First-principles data

We ran r²SCAN on Fe4Pd5Ag (P4/mmm) and found that its average volume per atom is 14.2 Å3/atom.

We ran r²SCAN on Sr6CuZn (Amm2) and found that its average volume per atom is 45.9 Å3/atom.

When SrIrPdSn2 (P4/nmm) is calculated with r²SCAN, the average volume per atom is 22.9 Å3/atom.

When MgNi2Ga2 (P4/mbm) is calculated with r²SCAN, the average volume per atom is 13.5 Å3/atom.

We ran r2SCAN+rVV10 on US2Br2 (C2/m) and found that its average volume per atom is 29.6 Å3/atom.

We ran r²SCAN on Na3YCr2S6 (C2/m) and found that its average volume per atom is 19.4 Å3/atom.

We ran r²SCAN on HfTa2Cr8Al (P3m1) and found that its average volume per atom is 13.6 Å3/atom.

When NiAuS2 (R-3m) is calculated with r²SCAN, the average volume per atom is 17.6 Å3/atom.